{"formula": "bixbyite indium sesquioxide", "case": "sulfur at the oxygen position (S(O)), charge +1, spin 1/2, about C1 symmetry, nucleus: In with 6 O at 2.12 to 2.25 Å, 3.57 Å from the atom with the most spin", "xc": "r2SCAN on HSE06 geometries", "remark": "this charge is never the stable one", "¹¹⁵In nuclear quadrupole coupling constant [MHz]": 129, "local spin population from Voronoi analysis [electrons]": -0.004}
{"formula": "N/Cu(100) with 1.0 N atoms nm⁻² adsorbed on the originally clean surface", "case": "removal of one surface atom as Cu(g), 1.01 nm² surface cell", "xc": "RPBE//r2SCAN+rVV10", "remark": "not checked against measurements; an upper bound", "minimum removal energy over the sites sampled, any ligands coming from the surface [eV]": 3.64}